Crystal & Case & Theory & Remark & Result \\
\hline
borophosphosilicate glass with three B and two P to 14 Si (modelled as Si28B6P4O75) & reaction Si-O + H2S → Si-SH + H-O of one molecule with one Si-O bond, at one 1.66 Å bond picked for a low transition state, with the attacked Si bonded to 4 O, and the leaving O to 1 P and 1 Si at an angle of 123° to the bond & r2SCAN+rVV10 & the glass is a bond-switching model; other bonds change too; includes a lasting rearrangement of the glass & zero-point correction ΔE_ZPE for the intact molecule adjacent to the bond before reaction (vs. isolated molecule and pristine glass) 0.06 eV; ΔZPE‡ relative to the separated gas molecule and glass host 0.07 eV; ZPE-corrected minus uncorrected reaction energy (both measured from the free gas and the empty glass) 0.15 eV \\
P2O5-SiO2 glass with an atomic ratio Si:P of 8:1 (model composition Si32P4O74) & reaction P-O + CH3OH → P-OCH3 + H-O of one molecule with one P-O bond, one typical scissile bond of 1.56 Å, first coordination shell of the attacked P: 4 O, of the leaving O: 1 P and 1 Si subtending 144° & r2SCAN+rVV10 & the glass is a bond-switching model & zero-point correction ΔE_ZPE for the intact molecule adjacent to the bond before reaction (vs. isolated molecule and pristine glass) 0.07 eV; ZPE-corrected minus uncorrected reaction energy (both measured from the free gas and the empty glass) 0.08 eV \\
amorphous HfSiO4 & reaction Si-O + NH3 → Si-NH2 + H-O of one molecule with one Si-O bond, at one 1.62 Å bond picked as typical, with the attacked Si bonded to 4 O, and the leaving O to 2 Si at an angle of 138° to the bond & r2SCAN+rVV10 & a learned potential made the glass; other bonds change too & zero-point correction ΔE_ZPE for the intact molecule adjacent to the bond before reaction (vs. isolated molecule and pristine glass) 0.18 eV; ΔZPE‡ relative to the separated gas molecule and glass host -0.01 eV; ZPE-corrected minus uncorrected reaction energy (both measured from the free gas and the empty glass) 0.14 eV \\
amorphous WO3 & reaction W-O + HCl → W-Cl + H-O of one molecule with one W-O bond, at one 1.93 Å bond picked as typical, with the attacked W bonded to 6 O, and the leaving O to 2 W at an angle of 109° to the bond & r2SCAN+rVV10 & a learned potential made the glass; its cells are open ones, with large voids & zero-point correction ΔE_ZPE for the intact molecule adjacent to the bond before reaction (vs. isolated molecule and pristine glass) 0.04 eV \\